| crystal | symmetry | method | remark | ΔE<sub>mix</sub> vs. P4/nmm BeSe and P4/nmm BeS [meV/atom] |
|---|---|---|---|---|
| ordered BeSe<sub>0.5</sub>S<sub>0.5</sub> | Imma, No. 74 | PBEsol+D3(BJ) | doubtful: it includes the strain energy of another functional's geometry | 1.830 |
| ordered BeSe<sub>0.25</sub>S<sub>0.75</sub> | I4mm, No. 107 | DFT (LDA) | doubtful: it includes the strain energy of another functional's geometry | 2.631 |